{"compound": "TaV5C6", "space_group": "C2/m", "method": "hybrid DFT (HSE06)", "theoretical band gap [eV]": 0.00}
{"compound": "LiCd2La3Pd3", "space_group": "Amm2", "method": "OFR2", "density of states within about 0.4 eV of the Fermi level [states/eV per atom]": 0.695}
{"compound": "MgTe", "space_group": "F-43m, #216", "system": "Ga dopant on a Mg site, 1 of 16 replaced", "method": "mBJ", "net spin moment of the cell [μB]": 1, "largest spin moment on one atom [μB]": 0.268}
{"compound": "RbKN6", "space_group": "I422", "method": "DFT (LDA)", "transverse speed of sound in a polycrystal [km/s]": 2.264, "elastic Debye temperature [K]": 301.2}
{"compound": "AgCu9", "space_group": "Cmmm, #65", "system": "neutral Cu monovacancy (site 3 of 5), 50-atom simulation cell, Cu-rich chemical potentials", "method": "r2SCAN+SOC", "remark": "doubtful: it includes the strain energy of another functional's geometry", "defect formation energy [eV]": 1.01}
{"compound": "In3Al2As2Sb3", "space_group": "R3m", "system": "Sn substituting for Sb (site 1 of 3), 11.1% Sn", "method": "DFT-PBEsol", "theoretical gap between filled and empty levels [eV]": 0.000}
{"compound": "Rh2Ni3", "space_group": "Immm, #71", "method": "HSE12s", "theoretical band gap [eV]": 0.00}
{"compound": "Ti4Pt4GeSi3", "space_group": "R3m, #160", "system": "neutral Ti monovacancy (site 1 of 4), 36 atoms/cell", "method": "hybrid DFT (HSE06)", "remark": "doubtful: the moment doesn't fit the electron count, so bands are partly filled on this k-mesh", "theoretical widest gap near the Fermi level [eV]": 0.604, "theoretical gap between filled and empty levels [eV]": 0.000, "net spin moment of the cell [μB]": 1, "largest spin moment on one atom [μB]": 0.142}
{"compound": "TaMoS4", "space_group": "P-6m2", "system": "As substituting for S (next to 3 Mo), 1 in 16", "method": "optB88-vdW", "density of states within about 0.4 eV of the Fermi level [states/eV per atom]": 0.528}
{"compound": "B-Nb2O5", "system": "La dopant on a Nb site, 1 of 8 replaced", "method": "hybrid DFT (HSE06)", "lattice constant a [Å]": 12.90, "lattice constant b [Å]": 4.966, "lattice constant c [Å]": 5.707, "mean distance from the doped site to its 6 nearest neighbours [Å]": 2.403, "change in volume per atom [%]": 4.229}
{"compound": "RuCoNi2(10-10)", "space_group": "R-3m, #166", "system": "5.1 Å slab", "method": "DFT-PBEsol", "surface energy [J/m2]": 2.76}
{"compound": "Si6CSn5", "space_group": "C2", "method": "rSCAN", "theoretical band gap [eV]": 0.00}
{"compound": "CuSe2Cl", "space_group": "P21/c, #14", "system": "two-dimensional structure, layer count 2", "method": "r2SCAN+D3(BJ)", "hole mass (harmonic mean over directions) [m_e]": 0.997}
{"compound": "LiGeBiTe3", "space_group": "P3m1", "system": "(11-20) surface, 4.3 Å film", "method": "DFT (LDA)", "electron affinity [eV]": 3.75}
{"compound": "HgSnBi2", "space_group": "Fm-3m", "method": "DFT (r2SCAN)", "volume [Å³/atom]": 28.8}
{"compound": "Nb8W(110)", "space_group": "I4/mmm, #139", "system": "13.8 Å slab", "method": "DFT-PBEsol", "density of states within about 0.2 eV of the Fermi level [states/eV per atom]": 1.234}
{"compound": "Sc2Ni2In", "system": "(100) film, about 7 Å thick (on the ordered crystal's own axes)", "method": "DFT-PBEsol", "theoretical band gap [eV]": 0.00}
{"compound": "SnCdSe2", "space_group": "P4/mmm", "system": "In substituting for Cd, 1 in 8", "method": "DFT-PBEsol", "density of states within about 0.4 eV of the Fermi level [states/eV per atom]": 0.207}
{"compound": "GaAlCl4", "space_group": "P21/c", "system": "(001) surface, 4.7 Å film", "method": "hybrid DFT (HSE06)", "remark": "doubtful: it includes the strain energy of another functional's geometry", "surface energy [J/m2]": 0.01}
{"compound": "IrSnSe(110)", "space_group": "P21/c, #14", "system": "8.6 Å slab", "method": "optB86b-vdW", "remark": "doubtful: it includes the strain energy of another functional's geometry", "surface energy [J/m2]": 1.49}
{"compound": "ZrAgAl(11-20)", "space_group": "P-6m2, #187", "system": "9.0 Å slab", "method": "hybrid DFT (HSE06)", "work function [eV]": 4.35}
{"compound": "CrP", "space_group": "P-6m2, #187", "system": "S dopant on a P site, doped with 5.56% sulfur", "method": "DFT-PBEsol", "density of states within about 0.4 eV of the Fermi level [states/eV per atom]": 0.568}
{"compound": "FeCo6Pd(11-20)", "space_group": "P3m1, #156", "system": "3.8 Å slab", "method": "HSE12", "remark": "doubtful: it includes the strain energy of another functional's geometry", "surface energy [J/m2]": 1.50}
{"compound": "ScAg8Zn2", "space_group": "C2/m", "method": "DFT-PBEsol", "lowest optical phonon at the zone centre (negative if imaginary) [cm⁻¹]": 72.50}